{"compound": "gaseous Se(OMe)2", "system": "name: dimethoxoselenium", "method": "ωB97M-V//ωB97X-D3(BJ)", "Se 4p character of the orbital vacated on vertical ionization [%]": 83, "O 2p character of the orbital vacated on vertical ionization [%]": 11, "RMS radius of the vertically ionized orbital [Å]": 1.5}
{"compound": "gaseous SeCl(OiPr)", "system": "name: chloro(isopropoxo)selenium", "method": "ωB97M-V//ωB97X-D3(BJ)", "Se 4p character of the orbital vacated on vertical ionization [%]": 75, "Cl 3p character of the orbital vacated on vertical ionization [%]": 15, "O 2p character of the orbital vacated on vertical ionization [%]": 6, "RMS radius of the vertically ionized orbital [Å]": 1.6}
{"compound": "gaseous Se(iPr)", "system": "name: isopropylselenium", "method": "ωB97M-V//ωB97X-D3(BJ)", "Se 4p character of the orbital vacated on vertical ionization [%]": 95, "RMS radius of the vertically ionized orbital [Å]": 1.5}
{"compound": "gaseous SeHMe", "system": "name: hydrido(methyl)selenium", "method": "ωB97M-V//ωB97X-D3(BJ)", "Se 4p character of the orbital vacated on vertical ionization [%]": 95, "RMS radius of the vertically ionized orbital [Å]": 1.4}